Calculated properties

formula; system; theory; remark; result
wurtzite Zn0.67Mg0.33O doped with Zr (2.08% of cation sites), charge-compensated by cation vacancies (2.08% of cation sites); stress-free, single Zn30Mg16ZrO48 special quasirandom structure, collective polarization reversal through the hexagonal-BN-like intermediate; PBEsol; not checked against measurements; "switching barrier Eb 33.2 meV per formula unit; end-point energy difference of the switching path (final minus initial) at fixed dopant arrangement 1.6 meV per formula unit; spontaneous polarization Ps (half the switched charge along c) 72.2 μC/cm²"
polar orthorhombic (Pca21) HfO2 with Nd on 6.25% of the cation sites and compensating vacancies on 1.56% of the O sites; (001) film at -2% biaxial strain, one quasi-random Hf30Nd2O63 cell, lowest unconstrained path found for polarization reversal in 32 formula units; HSE06 on r²SCAN+rVV10 geometries; not checked against measurements; switching barrier Eb 30.3 meV per formula unit
Pca2₁ HfO2 with 6.25% La on cation sites, compensated by vacancies on 1.56% of O sites; (111) film, +2% biaxial strain, one Hf30La2O63 SQS, lowest-barrier unconstrained switching path found, 32 f.u.; PBEsol; not checked against measurements; switching barrier Eb 33.1 meV per formula unit
polar orthorhombic Hf0.5Zr0.5O2 (space group 29) with a cation-site Sn fraction of 6.25%; (111) film, 0% biaxial strain, Hf15Zr15Sn2O64 SQS cell, homogeneous polarization switching with polar and spacer layers interchanged; PBEsol; "not checked against measurements; another path to the same state is lower"; switching barrier Eb 70.3 meV per formula unit